DFT results

In$_2$NSb (11$\bar{2}$0) [R3m], 3.9 Å film by PET-OMAD-S (machine-learned potential) -> surface energy 0.2 J/m²